O vacancy with added H and F near the interface of Al2O3 on GaN(0001), 0.8 Å into amorphous Al2O3 from interface 1 (Ga face, (0001), of GaN)
functional: HSE
remark: one site in one model
M_tot (spin) for charge state +2: 0.00 Bohr magnetons

alpha-gallium(III) nitride, beryllium-phosphorus pair (BeGa–PN), 0 charge state, S = 1/2, symmetry close to Cs
functional: DD-PBE0 on HSE06 geometries
spin population summed over all Be atoms: 0.07 electrons
spin population summed over all Ga atoms: 0.06 electrons
spin population summed over all N atoms: 0.42 electrons
spin population summed over all P atoms: 0.46 electrons

HfZrO4 (hafnium zirconate) (space group Pc), tungsten-hydrogen pair (W_{Hf}–H_{i}), polar orthorhombic phase, Hf and Zr in alternate (001) planes, charge +1, spin 1, about C1 symmetry, nucleus: O with 1 W at 2.07 Å, 2 Zr at 2.15 to 2.28 Å and 1 Hf at 2.23 Å, 2.07 Å from the atom with the most spin
functional: r2SCAN on HSE06 geometries
Voronoi spin population of the atom: 0.070 electrons

CH3CH2OH adsorbed on Ir(111) precovered with 1.9 (MeCp) per nm², 1.61 nm² cell
functional: optB88-vdW//rev-vdW-DF2
remark: the same calculation in rev-vdW-DF2 missed its lab check on clean surfaces; the clean surface's cell may differ in width; it binds differently on the clean surface
change in adsorption energy relative to the clean surface (positive = weaker binding): 0.10 eV

supported 4-atom Pt cluster on hydroxylated m-HfO2(-111) bearing 2.3 terminal and 2.3 bridging OH groups per square nanometre, unreacted with the surface
functional: GGA-PBEsol
remark: the same calculation in r2SCAN+rVV10 missed its lab check
E_upright/heaped − E_flat: -0.64 eV

a shorted capacitor of wurtzite Zn0.67Mg0.33O (0001) between C-ended TaC(111) electrodes, 8 cation planes thick, ordered alloy with zigzag chains of the rarer cation, rock-salt TaC strained to fit the film, abrupt single-domain model, at the interface that the polarization points away from
functional: r2SCAN+rVV10
remark: not checked against measurements
surface density of contacts between the film's Mg and the electrode's Ta: 11.0 per nm²
smallest interatomic separation between film-side Mg and electrode-side Ta: 3.54 Å
average Mg(film)–Ta(electrode) contact distance: 3.56 Å

amorphous In-Zn oxide (In:Zn = 1:2), O atom (bonded to 1 In and 3 Zn; 2.56 Å from the defect) at an O vacancy with one H 3.9 Å away (charge -1; as H on metal; the missing O was bonded to 1 In and 3 Zn; the metals nearest to the vacant site are In at 1.7 Å, Zn at 1.8 Å, In at 2.4 Å, In at 2.5 Å and Zn at 3.2 Å)
functional: HSE06 on r2SCAN geometries
remark: such values missed their lab check; a learned potential made the glass; it may ionize in a larger cell; metals trap two of the electrons, and in HSE06 such forms are almost never as stable as charge +1; includes a lasting rearrangement of the glass
¹⁷O quadrupole coupling constant (C_Q): -1.17 MHz

alpha-quartz SiO2 (space group P3221), Ge on Si's site next to interstitial Cu, charge +2, spin 1/2, about C1 symmetry, nucleus: O with 2 Si at 1.63 to 1.66 Å, 2.46 Å from the atom with the most spin
functional: HSE
atomic p spin population ρ_p (PAW sphere): 0.012 electrons